First-principles data

According to r2SCAN, InGa2N3 in Cmc21 has a theoretical band gap of 1.38 eV. According to r2SCAN, a (1 0 0) slab of KAg3Al2 in Cmcm, #63 has a surface formation energy of 0.72 J/m^2.